Calculated properties

| Compound | Symmetry | System | Method | Remark | Result |
|---|---|---|---|---|---|
| Y8PtSe3S4 | R-3m | neutral Y vacancy (next to 3 S and 3 Se), 64-atom cell | DFT-LDA | - | density of states within about 0.4 eV of the Fermi level 0.448 states/eV per atom |
| GaI2 | C2 | (100) surface, 20.6 Å film | hybrid DFT (HSE06) | - | mean distance to the nearest neighbour 2.659 Å; distance between the film's outermost nuclei 20.80 Å; shortest distance between two atoms 2.508 Å |
| monoclinic Pd3NiGe4 | Pm | - | HSEsol | - | density of states within about 0.4 eV of the Fermi level 0.236 states/eV per atom |
| B3 magnesium telluride | - | Ga_Mg, 1 out of 16 | DFT (PBEsol) | doubtful | net spin moment of the cell 0.500 μB; largest spin moment on one atom 0.118 μB |